Computed values

Calculations on Se on As's site next to Si on As's site in zinc-blende GaAs (space group F-43m) (charge 0, Cs symmetry) with RPBE at r2SCAN's lattice yield an average Si–Ga bond length (4 bonds of the defect Si, 64-site supercell, single k-point) of 2.364 Å.